[r2SCAN with spin–orbit coupling + Boltzmann transport] LiPt7 (space group Fm-3m) (remark: the same calculation in r2SCAN missed its lab check): electron-phonon resistivity ρe-ph at T = 295 K = 14.9 μΩ·cm, electron-phonon resistivity ρe-ph at T = 373 K = 18.9 μΩ·cm, electron-phonon resistivity ρe-ph at T = 673 K = 32.8 μΩ·cm
[r2SCAN + Boltzmann transport with electron-phonon scattering] inverse perovskite Sc3AlC (remark: this method missed its lab check; its Fermi surface is small, so slight doping could change this greatly): electron-phonon resistivity ρe-ph at T = 295 K = 31.8 μΩ·cm, λ_mfp at 295 K, from ρλ/ρe-ph = 51.5 nm
[r2SCAN with spin–orbit coupling + Boltzmann transport] LuOs2Si2 (space group I4/mmm, no. 139) (remark: the same calculation in r2SCAN missed its lab check): ρa(295 K), phonon-limited = 27.2 μΩ·cm, c-axis phonon-limited resistivity at 295 K = 22.1 μΩ·cm, phonon-limited electrical resistivity at 295 K, averaged over directions = 25.3 μΩ·cm
[r2SCAN + Boltzmann transport with electron-phonon scattering] tetragonal molybdenum monoboride (remark: this method missed its lab check): ρa(295 K), phonon-limited = 12.0 μΩ·cm, c-axis phonon-limited resistivity at 295 K = 16.3 μΩ·cm, phonon-limited electrical resistivity at 295 K from the direction-averaged conductivity = 13.1 μΩ·cm, λ_mfp at 295 K, from ρλ/ρe-ph = 7.97 nm
[RPBE + Boltzmann transport with electron-phonon scattering] YPtP (space group P-6m2, no. 187) (remark: the same calculation in r2SCAN missed its lab check): ρa(295 K), phonon-limited = 34.2 μΩ·cm, c-axis phonon-limited resistivity at 295 K = 27.1 μΩ·cm, phonon-limited electrical resistivity at 295 K from the direction-averaged conductivity = 31.5 μΩ·cm, λ_mfp at 295 K, from ρλ/ρe-ph = 5.72 nm
[PBEsol + Boltzmann transport with electron-phonon scattering] IrSn2 (space group Fm-3m, no. 225) (remark: the same calculation in r2SCAN missed its lab check): electron-phonon resistivity ρe-ph at T = 295 K = 15.7 μΩ·cm, λ_mfp at 295 K, from ρλ/ρe-ph = 7.32 nm
[PBEsol + Boltzmann transport with electron-phonon scattering] CsCl-type ScZn (remark: the same calculation in r2SCAN missed its lab check): electron-phonon resistivity ρe-ph at T = 295 K = 24.0 μΩ·cm, λ_mfp at 295 K, from ρλ/ρe-ph = 4.22 nm
[r2SCAN + Boltzmann transport with electron-phonon scattering] Pt2In3 (space group P-3m1) (remark: this method missed its lab check): ρa(295 K), phonon-limited = 7.67 μΩ·cm, c-axis phonon-limited resistivity at 295 K = 14.4 μΩ·cm, phonon-limited electrical resistivity at 295 K from the direction-averaged conductivity = 9.09 μΩ·cm, λ_mfp at 295 K, from ρλ/ρe-ph = 20.3 nm
[PBEsol + Boltzmann transport] Zr4Al3 (space group P6/mmm, no. 191) (remark: the same calculation in r2SCAN missed its lab check): ρa(295 K), phonon-limited = 33.0 μΩ·cm, c-axis phonon-limited resistivity at 295 K = 16.2 μΩ·cm, phonon-limited electrical resistivity at 295 K, averaged over directions = 24.6 μΩ·cm
[r2SCAN + Boltzmann transport with electron-phonon scattering] rock-salt titanium(IV) carbide (space group Fm-3m, no. 225) (remark: this method missed its lab check): electron-phonon resistivity ρe-ph at T = 295 K = 11.5 μΩ·cm, λ_mfp at 295 K, from ρλ/ρe-ph = 20.3 nm
[r2SCAN + Boltzmann transport with electron-phonon scattering] B2 IrAl (space group Pm-3m, no. 221) (remark: this method missed its lab check): electron-phonon resistivity ρe-ph at T = 295 K = 3.15 μΩ·cm, λ_mfp at 295 K, from ρλ/ρe-ph = 76.2 nm
[r2SCAN + Boltzmann transport] CaCu5-type LaCu5 (remark: this method missed its lab check; the phonons aren't converged): ρa(295 K), phonon-limited = 32.9 μΩ·cm, c-axis phonon-limited resistivity at 295 K = 14.9 μΩ·cm, phonon-limited electrical resistivity at 295 K, averaged over directions = 23.5 μΩ·cm
[r2SCAN + Boltzmann transport] ReBe2 (space group P63/mmc) (remark: this method missed its lab check): ρa(295 K), phonon-limited = 17.1 μΩ·cm, c-axis phonon-limited resistivity at 295 K = 11.8 μΩ·cm, phonon-limited electrical resistivity at 295 K, averaged over directions = 14.9 μΩ·cm
[RPBE + Boltzmann transport with electron-phonon scattering] L12 Ni3Sn (space group Pm-3m) (remark: the same calculation in r2SCAN missed its lab check): electron-phonon resistivity ρe-ph at T = 295 K = 38.0 μΩ·cm, λ_mfp at 295 K, from ρλ/ρe-ph = 9.36 nm
[r2SCAN + Boltzmann transport with electron-phonon scattering] α-TiAu (remark: this method missed its lab check): ρa(295 K), phonon-limited = 12.7 μΩ·cm, c-axis phonon-limited resistivity at 295 K = 32.3 μΩ·cm, phonon-limited electrical resistivity at 295 K from the direction-averaged conductivity = 15.9 μΩ·cm, λ_mfp at 295 K, from ρλ/ρe-ph = 8.71 nm
[PBEsol + Boltzmann transport] CaCu5 (space group P6/mmm) (remark: the same calculation in r2SCAN missed its lab check): ρa(295 K), phonon-limited = 6.27 μΩ·cm, c-axis phonon-limited resistivity at 295 K = 3.76 μΩ·cm, phonon-limited electrical resistivity at 295 K, averaged over directions = 5.13 μΩ·cm
[r2SCAN + Boltzmann transport] Al3Ir (space group P63/mmc, no. 194) (remark: this method missed its lab check; the lattice has imaginary phonons at 295 K in one or more functionals): ρa(295 K), phonon-limited = 23.6 μΩ·cm, c-axis phonon-limited resistivity at 295 K = 31.3 μΩ·cm, phonon-limited electrical resistivity at 295 K, averaged over directions = 25.7 μΩ·cm
[RPBE + Boltzmann transport] D022 Al3Nb (space group I4/mmm), D022 structure (remark: the same calculation in r2SCAN missed its lab check): ρa(295 K), phonon-limited = 27.5 μΩ·cm, c-axis phonon-limited resistivity at 295 K = 22.5 μΩ·cm, phonon-limited electrical resistivity at 295 K, averaged over directions = 25.6 μΩ·cm
[RPBE + Boltzmann transport with electron-phonon scattering] B2 ScCu (space group Pm-3m) (remark: the same calculation in r2SCAN missed its lab check): electron-phonon resistivity ρe-ph at T = 295 K = 19.2 μΩ·cm, λ_mfp at 295 K, from ρλ/ρe-ph = 5.19 nm
[PBEsol + Boltzmann transport with electron-phonon scattering] fcc elemental potassium: electron-phonon resistivity ρe-ph at T = 295 K = 5.19 μΩ·cm, λ_mfp at 295 K, from ρλ/ρe-ph = 42.0 nm
[r2SCAN + Boltzmann transport] RuSb (space group Pnma, no. 62) (remark: this method missed its lab check; the mean free path is too short for Boltzmann transport to be reliable): ρa(295 K), phonon-limited = 99.1 μΩ·cm, b-axis phonon-limited resistivity at 295 K = 35.4 μΩ·cm, c-axis phonon-limited resistivity at 295 K = 70.7 μΩ·cm, phonon-limited electrical resistivity at 295 K, averaged over directions = 57.2 μΩ·cm
[r2SCAN with spin–orbit coupling + Boltzmann transport] half-Heusler MgAuSn (space group F-43m) (remark: the same calculation in r2SCAN missed its lab check): electron-phonon resistivity ρe-ph at T = 295 K = 8.48 μΩ·cm, electron-phonon resistivity ρe-ph at T = 373 K = 10.9 μΩ·cm, electron-phonon resistivity ρe-ph at T = 673 K = 19.8 μΩ·cm
[RPBE + Boltzmann transport] Nb (space group Im-3m) (remark: the phonons aren't converged; the mean free path is too short for Boltzmann transport to be reliable): electron-phonon resistivity ρe-ph at T = 295 K = 17.6 μΩ·cm, electron-phonon resistivity ρe-ph at T = 373 K = 22.6 μΩ·cm, electron-phonon resistivity ρe-ph at T = 673 K = 40.5 μΩ·cm
[PBEsol + Boltzmann transport with electron-phonon scattering] La2CCl (space group R-3m, no. 166) (remark: the same calculation in r2SCAN missed its lab check): ρa(295 K), phonon-limited = 25.7 μΩ·cm, c-axis phonon-limited resistivity at 295 K = 111 μΩ·cm, phonon-limited electrical resistivity at 295 K from the direction-averaged conductivity = 34.5 μΩ·cm, λ_mfp at 295 K, from ρλ/ρe-ph = 5.89 nm